SiHF2 adsorbed on silicon-terminated ZrSi2(021) (lattice axes c < a < b)
functional: RPBE//rev-vdW-DF2
remark: the same calculation in rev-vdW-DF2 missed its lab check
reaction energy to form it from the gases HF, SiH4 and H2: -2.62 eV

oxygen interstitial (O_i) in the vicinity of the monolayer MoS2/a-HfO2 interface, 0.2 Å into the monolayer MoS2 from interface 2, bonded to 1 Hf + 1 S at charge 0, bonded to 1 H + 2 Hf at charge -2, Fermi level at the VBM of monolayer MoS2, against O2 molecules
functional: HISS
remark: one site in one model; the defect moves or rebonds away from this site; its depth differs with its charge; not checked against measurements
ΔHf (q = -2): 3.59 eV

interstitial H near the interface of pseudomorphic Ge on Si(001), 6.8 Å into the Si from interface 1, bonded to 2 Si at charge +1, bonded to 1 Si at charge -1, Fermi level at the VBM of Ge, against H2 molecules
functional: DFT (r2SCAN)
remark: one site in one model; not checked against measurements
ΔHf (q = +1): 1.98 eV
ΔHf (q = 0): 1.70 eV
ΔHf (q = -1): 1.27 eV

NH2NH adsorbed on Ru(0001) precovered with 2.9 tmm per nm², 1.02 nm² cell, tmm: trimethylenemethane
functional: RPBE//rev-vdW-DF2
remark: the same calculation in rev-vdW-DF2 missed its lab check on clean surfaces
E_f (vs. NH3(g), H2(g)): 2.52 eV
weakening of adsorption relative to the clean surface (positive if weaker): 1.43 eV

O vacancy capturing one H in amorphous Ga-Sn-O (Ga:Sn = 1:1), mean over sites, Fermi level at the conduction band minimum, against ½O2 and ½H2
functional: hybrid DFT (HSE06)
remark: a learned potential made the glass; not checked against measurements; some of its traps are shallow in r2SCAN, and may ionise in a larger cell; at some sites another trap is over 1 eV lower
charged-state formation energy (q = -1): 4.34 eV

atomic H adsorbed on Al/Ni-terminated NiAl(110) precovered with 22.4 Ni per nm², 0.94 nm² cell
functional: optB88-vdW//rev-vdW-DF2
remark: the same calculation in rev-vdW-DF2 missed its lab check on clean surfaces
formation energy relative to H2(g): -0.54 eV
weakening of adsorption relative to the clean surface (positive if weaker): -0.29 eV

Ru2Al3 [I4/mmm], neutral Al vacancy, rich limits set by the pure elements or spontaneous vacancies, ignoring other compounds
functional: PBEsol on r²SCAN geometries
remark: not checked against measurements
formation energy under Ru-rich conditions: 2.03 eV
formation energy under Al-rich conditions: 3.15 eV

Ni(PF3)3 on Al-terminated Ni2Al3(10-11)
functional: r²SCAN+rVV10//rev-vdW-DF2
remark: the same calculation in rev-vdW-DF2 missed its lab check; some starts fell apart, so it may be short-lived
formation energy referenced to solid Ni and gas-phase HF, PH3 and H2: -7.79 eV

SiH3 on Rh(111) precovered with C5HF6O2 (hfac) at 1.3 per nm², 1.57 nm² cell, hfac: hexafluoroacetylacetonate
functional: RPBE//rev-vdW-DF2
remark: the same calculation in rev-vdW-DF2 missed its lab check on clean surfaces
E_f (vs. SiH4(g), H2(g)): -1.61 eV

NH2NH* on F-precovered Ir(211), 12.8 F nm⁻², surface cell area 1.09 nm²
functional: RPBE//rev-vdW-DF2
remark: the same calculation in rev-vdW-DF2 missed its lab check on clean surfaces
E_f (vs. NH3(g), H2(g)): 0.43 eV
weakening of adsorption relative to the clean surface (positive if weaker): -0.62 eV

an O vacancy in amorphous In-Ta oxide (In:Ta = 5:1), mean over 4 sites with 2 In + 1 Ta around the O site, Fermi level at the conduction band minimum, against ½O2
functional: hybrid DFT (HSE06)
remark: a learned potential made the glass; not checked against measurements; single trapped electrons weren't searched, and may be lower in hybrids; some of its traps are shallow in r2SCAN, and may ionise in a larger cell; at some sites another trap is over 1 eV lower
charged-state formation energy (q = 0): 3.75 eV

N_O point defect close to the interface of amorphous HfO2 on amorphous InGa3Zn2O8, 0.1 Å into the amorphous InGa3Zn2O8 from interface 1, at a site bonded to 2 Hf + 1 In, Fermi level at the VBM of amorphous InGa3Zn2O8, against N2 molecules and O2 molecules
functional: hybrid DFT (HSE06)
remark: one site in one model; includes a wider rearrangement of the stack; not converged with the cell's size; not checked against measurements
ΔHf (q = +5): -8.93 eV
ΔHf (q = +4): -6.98 eV
ΔHf (q = +3): -4.51 eV
ΔHf (q = +2): -1.59 eV
ΔHf (q = -1): 7.21 eV

CuCp adsorbed on Al/Cu-terminated θ-CuAl2(101)
functional: RPBE//rev-vdW-DF2
remark: the same calculation in rev-vdW-DF2 missed its lab check
reaction energy of formation from solid copper, gaseous CH4 and gaseous H2: 6.44 eV

N_O point defect close to the interface of amorphous SiO2 on amorphous InGaZnO4, 0.3 Å into the amorphous SiO2 from interface 1, at a site bonded to 1 In + 1 Si + 1 Zn, Fermi level at the VBM of amorphous InGaZnO4, against N2 molecules and O2 molecules
functional: HISS
remark: one site in one model; a nearby site is lower; a lower state of another sort isn't counted; includes a wider rearrangement of the stack; not converged with the cell's size; an unsure charge correction; its depth differs with its charge; not checked against measurements
ΔHf (q = +4): -3.68 eV

interstitial Cu near the interface of Si4O5N2 on Si(001), 0.0 Å into the Si from interface 2, bonded to 1 H + 1 N + 1 O + 2 Si at charge +1, Fermi level at the VBM of Si, against fcc Cu
functional: HISS
remark: one site in one model; a hybrid's energy for a metal is a doubtful reference; not checked against measurements
ΔHf (q = +1): 0.68 eV

AlH(CH3)2Cl adsorbate on Al/Cu-terminated η2-CuAl(001) slab (axes b < c < a)
functional: r²SCAN+rVV10//rev-vdW-DF2
remark: the same calculation in rev-vdW-DF2 missed its lab check
formation energy referenced to solid Al and gas-phase CH4, HCl and H2: -1.76 eV

SiHI2 on Si-terminated CoSi2(111) with 6.3 preadsorbed CH2CHCH2 per nm², surface cell area 1.12 nm²
functional: rev-vdW-DF2
remark: this method missed its lab check on clean surfaces; the surface itself rearranges; only a state on top of the layer, and a chemisorbed one may have been missed; the search may have missed a lower arrangement of the layer
reaction energy to form it from the gases HI, SiH4 and H2: -0.59 eV

oxygen vacancy near the a-SiO2/β-Ga2O3(-201) interface, 5.8 Å into the amorphous SiO2 from interface 2, at a site bonded to 2 Si, Fermi level at the VBM of β-Ga2O3, against O2 molecules
functional: DFT (r2SCAN)
remark: one site in one model; not converged with the cell's size; not checked against measurements
ΔHf (q = +2): 2.44 eV
ΔHf (q = +1): 5.03 eV

Cl at an interstitial site in amorphous In-Ga oxide (In:Ga = 2:1 at. ratio), where at net charge -1 it sits as a chloride ion forming a 2.28 Å Cl–Ga bond plus 2.78 Å and 2.86 Å Cl–In bonds, electron chemical potential at the CBM, referred to (1/2)Cl2
functional: HSE06 (relaxed in HSE06)
remark: a learned potential made the glass; not checked against measurements; one site in one model
charged-state formation energy (q = -1): -0.24 eV

Mo(CH2CHCH2)3* on O-precovered Mo(110), 9.1 O nm⁻², surface cell area 1.75 nm²
functional: optB88-vdW//rev-vdW-DF2
remark: the same calculation in rev-vdW-DF2 missed its lab check on clean surfaces
reaction energy of formation from solid molybdenum, gaseous CH4 and gaseous H2: 7.38 eV
weakening of adsorption relative to the clean surface (positive if weaker): 1.63 eV

adsorbed NH2NH on Pt(111)
functional: RPBE//rev-vdW-DF2
remark: the same calculation in rev-vdW-DF2 missed its lab check
E_f (vs. NH3(g), H2(g)): 1.92 eV

CHCO adsorbed on Al/Ru-terminated RuAl(110)
functional: RPBE//rev-vdW-DF2
remark: the same calculation in rev-vdW-DF2 missed its lab check
reaction energy to form it from the gases CH4, H2O and H2: 3.32 eV

Cu_In point defect close to the interface of amorphous HfO2 on amorphous In3GaZn2O8, 0.6 Å into the amorphous In3GaZn2O8 from interface 2, at a site bonded to 6 O, Fermi level at the VBM of amorphous In3GaZn2O8, against fcc Cu and tetragonal In
functional: DFT (r2SCAN)
remark: one site in one model; includes a wider rearrangement of the stack; not checked against measurements
ΔHf (q = +1): 4.23 eV

SiH2CH3 on Si-terminated TaSi2(10-12) with 9.2 Cl atoms per nm² preadsorbed, surface cell area 1.53 nm²
functional: rev-vdW-DF2
remark: this method missed its lab check on clean surfaces; the surface itself rearranges; the layer rearranges into a higher form than its reference, and a lower one may exist; an adsorbed state may be short-lived; the layer has a lower arrangement that the search missed; may include a further rebuilding of the surface; the layer is metastable
reaction energy to form it from the gases CH4, SiH4 and H2: 0.78 eV
weakening of adsorption relative to the clean surface (positive if weaker): 1.61 eV